First-principles data

BaIn2 [Imma], +1.5% biaxial strain in the (001) plane by r²SCAN => maximum first-shell Ba–neighbour separation r_max 4.444 angstrom, perpendicular strain ε⊥ along the (001) normal -1.216 %